Within LDA, KLaSn2O6 (space group P4/mmm) is found to have a lattice constant a of 4.008 Å, a lattice constant c of 8.105 Å, a density of 6.523 g/cm³, a mean distance to the nearest neighbour of 2.164 Å, a shortest distance from K to its first shell of neighbours of 2.834 Å and a longest distance from K to its first shell of neighbours of 3.048 Å.
Li2Ni3TaO8 (space group R-3m) was studied in PBE+U, where its lattice constant a equals 5.920 Å and its lattice constant c equals 14.67 Å.
HfTiSi2C4 (space group P3m1) (ε_biax = -1.5% in the (0001) plane) was studied in PBE, where its lattice constant a equals 3.207 Å, its lattice constant c equals 11.06 Å, its density equals 5.572 g/cm³, its mean distance to the nearest neighbour equals 1.953 Å, its shortest distance from Si to its first shell of neighbours equals 1.906 Å and its longest distance from Si to its first shell of neighbours equals 1.942 Å.
Cd3ZnSSe3 (space group R3m) was studied in PBE, where its lattice constant a equals 8.511 Å, its lattice constant c equals 10.38 Å, its density equals 5.140 g/cm³ and its mean distance to the nearest neighbour equals 2.507 Å.
SiSn (space group R-3m) was studied in LDA, where its lattice constant a equals 4.206 Å, its lattice constant c equals 20.52 Å, its density equals 4.653 g/cm³ and its mean distance to the nearest neighbour equals 2.451 Å.
Within r2SCAN, PtCo3Ge2Si2 (space group Pm) (+1% uniaxial strain along [001]) is found to have a lattice constant a of 5.281 Å, a lattice constant b of 3.258 Å, a lattice constant c of 6.085 Å, a density of 9.095 g/cm³, a mean distance to the nearest neighbour of 2.324 Å and a shortest distance from Co to its first shell of neighbours of 2.236 Å.
wurtzite GaSb (+2.4% [11-20] uniaxial strain) was studied in PBEsol, where its lattice constant a equals 4.309 Å, its lattice constant c equals 7.072 Å, its density equals 5.508 g/cm³, its mean distance to the nearest neighbour equals 2.644 Å, its shortest distance from Sb to its first shell of neighbours equals 2.644 Å and its longest distance from Sb to its first shell of neighbours equals 2.663 Å. Measurements on unstrained GaSb (cubic, F-43m) find a density of 5.61 g/cm³.
β-Sn (space group I41/amd) was studied in PBEsol, where its lattice constant a equals 5.816 Å, its lattice constant c equals 3.155 Å, its density equals 7.389 g/cm³ and its mean distance to the nearest neighbour equals 3.013 Å. Measurements on it find a = 5.82, c = 3.17 Å (white, tetragonal) and a density of 7.29 g/cm³ (white tin, 288 K).